## La2Ir4ZnGe3 (space group P-4m2, tetragonal), neutral V_La, 30-atom cell, from the pure elements
r2SCAN+SOC results
remark: doubtful: it includes the strain energy of another functional's geometry
defect formation energy: 4.71 eV

## Y3ZrRh4 (space group P4/mmm, tetragonal), neutral V_Rh (8-fold site), 32-atom cell, from the pure elements
PBEsol results
defect formation energy: 1.60 eV

## Ge7C (space group Imm2, orthorhombic), neutral V_Ge (site 5 of 7), 32-atom cell, C-rich
LDA results
remark: doubtful: it includes the strain energy of another functional's geometry
defect formation energy: 2.82 eV

## Ge5Si3 (space group Pm, monoclinic), neutral Si_Ge (site 5 of 5), 32-atom cell, Ge-rich
LDA results
defect formation energy: -0.12 eV

## Ca3GeN (space group Pm-3m, cubic), neutral V_N, 35-atom cell, from the pure elements
r2SCAN results
defect formation energy: 1.39 eV

## Ti3Mo2Si3 (space group Amm2, orthorhombic), neutral V_Si (site 3 of 4), 32-atom cell, from the pure elements
PBEsol results
defect formation energy: 3.76 eV

## BaAuIn3 (space group I4mm, tetragonal), neutral Au_In (5-fold site), 25-atom cell, from the pure elements
r2SCAN+SOC results
remark: doubtful: it includes the strain energy of another functional's geometry
defect formation energy: -0.07 eV

## Mo2Ru2CN (space group Pm, monoclinic), neutral V_Mo (next to 2 C and 1 N), 36-atom cell, from the pure elements
MACE-MPA-0 (machine-learned potential) results
defect formation energy: 1.63 eV

## Sr2Ga3 (space group Cmcm, orthorhombic), neutral V_Ga (site 2 of 3), 50-atom cell, Sr-rich
HSE06 results
remark: doubtful: it includes the strain energy of another functional's geometry
defect formation energy: 0.74 eV

## TiTaSi (space group P31m, trigonal), neutral Ti_Ta, 27-atom cell, from the pure elements
SOGGA11 results
remark: doubtful: it includes the strain energy of another functional's geometry
defect formation energy: -0.50 eV

## Zr3NbAl12 (space group P4mm, tetragonal), neutral V_Zr (site 1 of 3), 64-atom cell, from the pure elements
PET-OMat-S (machine-learned potential) results
defect formation energy: 2.48 eV

## HfSe (space group P6_3/mmc, hexagonal), neutral V_Se, 36-atom cell, Se-rich
HSE06 results
remark: doubtful: it includes the strain energy of another functional's geometry
defect formation energy: 4.02 eV

## Pt3In (space group P6_3/mmc, hexagonal), neutral Pt_In, 24-atom cell, In-rich
r2SCAN results
defect formation energy: 2.70 eV

## Sc3Cu6Ga5 (space group C2/m, monoclinic), neutral Ga_Sc (17-fold site), 28-atom cell, from the pure elements
r2SCAN results
defect formation energy: 2.64 eV

## Ba2Au5Ge3 (space group P-4m2, tetragonal), neutral Au_Ge (4-fold site), 30-atom cell, from the pure elements
PBEsol results
defect formation energy: -0.26 eV

## Sn5Si2Ge7 (space group R3m, rhombohedral), neutral V_Ge (site 4 of 7), 42-atom cell, from the pure elements
PBEsol results
defect formation energy: 0.70 eV